Computed values

We ran HISS on Zn₂AgZr in Fm3̄m, cubic and found that its density of states within about 0.4 eV of the Fermi level is 0.335 states/eV per atom.
We ran r2SCAN on a neutral As vacancy (next to 3 Ni) in Ba2NiAuAs2 in P-6m2 (24-atom cell) and found that its density of states within about 0.4 eV of the Fermi level is 0.416 states/eV per atom, its spin polarisation near the Fermi level is -22.45 %, its net spin moment of the cell is 0.661 μB and its largest spin moment on one atom is 0.270 μB.
We ran GAM on the point defect Zn_Ag in Ag₂Au₁₀Ca in P1̄, triclinic (1/4 substitution) and found that its density of states within about 0.4 eV of the Fermi level is 0.276 states/eV per atom.
We ran N12 on HfSc₄Y in Amm2, orthorhombic and found that its density of states within about 0.4 eV of the Fermi level is 1.587 states/eV per atom.
When MoSc₁₅N₁₆ in Im3̄m, cubic is calculated with HSE06, the density of states within about 0.4 eV of the Fermi level is 0.193 states/eV per atom.
We ran rVV10 on PtZn3 in Pm-3m and found that its density of states within about 0.4 eV of the Fermi level is 0.297 states/eV per atom.
We ran AM05 on the point defect Ta_Ti in CuTi₃ in Pm3̄m, cubic (1/24 substitution) and found that its density of states within about 0.4 eV of the Fermi level is 1.453 states/eV per atom.
When the neutral point defect Vac_Al (5-fold site) in Al₃Ga₄CuLa₂ in P4̄m2, tetragonal (30-atom supercell) is calculated with r2SCAN+rVV10 (remark: doubtful: the average over energy may be far from the value at the Fermi level itself, and can even change the other way), the density of states within about 0.4 eV of the Fermi level is 0.286 states/eV per atom.
We ran r2SCAN on the point defect N_O (4-fold site) in Ni₃O₈ in R3̄, rhombohedral (1/24 substitution) (remark: not the ground state) and found that its density of states within about 0.4 eV of the Fermi level is 0.254 states/eV per atom, its spin polarisation near the Fermi level is 91.59 %, its net spin moment of the cell is 11 μB and its largest spin moment on one atom is 1.371 μB.
We ran PBEsol on B2 InRh and found that its density of states within about 0.4 eV of the Fermi level is 0.496 states/eV per atom, its elastic constant C11 is 154.9 GPa, its elastic constant C12 is 185.8 GPa and its elastic constant C44 is 83.78 GPa.
When TiRhP in P31m is calculated with OFR2, the density of states within about 0.4 eV of the Fermi level is 0.647 states/eV per atom.
When the point defect B_C (next to 3 Mo and 3 Ta) in Mo₅Ta₂C₃N₄ in P6̄m2, hexagonal (doped with 16.7% boron) is calculated with MS1, the density of states within about 0.4 eV of the Fermi level is 0.442 states/eV per atom.
When Pb substituting for Ca in CaCuBN in P4/nmm (1 in 8) is calculated with PBEsol, the density of states within about 0.4 eV of the Fermi level is 0.263 states/eV per atom.
We ran r2SCAN on the neutral point defect Vac_Ni (site 2 of 5) in AlGaNi₁₄ in P4/mmm, tetragonal (32-atom supercell) and found that its density of states within about 0.4 eV of the Fermi level is 0.913 states/eV per atom, its spin polarisation near the Fermi level is -62.90 %, its net spin moment of the cell is 15.81 μB and its largest spin moment on one atom is 0.927 μB.
When the neutral point defect Scᵢ in Ag₃ScCa₂ in P4/mmm, tetragonal (24-atom supercell) is calculated with HISS, the density of states within about 0.4 eV of the Fermi level is 0.529 states/eV per atom.
We ran HSE06 on Y6AsPSb4 in Cmmm and found that its density of states within about 0.4 eV of the Fermi level is 0.084 states/eV per atom, its shear modulus (Hill average) is 44.68 GPa, its Young's modulus (Hill average) is 110.2 GPa, its energy of mixing from Y3PSb2 and Y3AsSb2 in the I4/mmm structure is 0.872 meV/atom, its Poisson's ratio (Hill average) is 0.234 and its longitudinal speed of sound in a polycrystal is 4.775 km/s.
We ran r2SCAN on Ni₃Pd₄Co₂Fe₃ in Pmm2, orthorhombic and found that its density of states within about 0.4 eV of the Fermi level is 0.591 states/eV per atom, its spin polarisation near the Fermi level is -53.96 % and its largest spin moment on one atom is 3.386 μB.
We ran HISS+SOC on the point defect Al_Ti in TiSi₂ in P3₂12, trigonal (1/9 substitution) (remark: doubtful: the average over energy may be far from the value at the Fermi level itself, and can even change the other way) and found that its density of states within about 0.4 eV of the Fermi level is 0.275 states/eV per atom.
We ran HSE06 on the point defect Pt_Fe in FeMn₃B₄ in Pm, monoclinic (1/4 substitution) and found that its density of states within about 0.4 eV of the Fermi level is 0.248 states/eV per atom, its spin polarisation near the Fermi level is 12.66 %, its net spin moment of the cell is 38.37 μB and its largest spin moment on one atom is 2.943 μB.
We ran vdW-DF2 on Ir₄TiSc₃ in P4/mmm, tetragonal and found that its density of states within about 0.4 eV of the Fermi level is 0.553 states/eV per atom.
We ran LDA on the point defect Ge_Al (site 2 of 5) in Al₇Co in P2/m, monoclinic (doped with 7.14% germanium) and found that its density of states within about 0.4 eV of the Fermi level is 0.444 states/eV per atom.
We ran r2SCAN on Sn3Ge3Si8 in P1 and found that its density of states within about 0.4 eV of the Fermi level is 0.043 states/eV per atom.
We ran vdW-DF-cx on the neutral point defect Vac_La in PtLaMgGe₂ in I4̄m2, tetragonal (25-atom supercell) and found that its density of states within about 0.4 eV of the Fermi level is 0.335 states/eV per atom.
When the point defect Hf_Ti (14-fold site) in AlRu₅Ti₄ in P4/mmm, tetragonal (doped with 25% hafnium) is calculated with r2SCAN+SOC, the density of states within about 0.4 eV of the Fermi level is 0.264 states/eV per atom.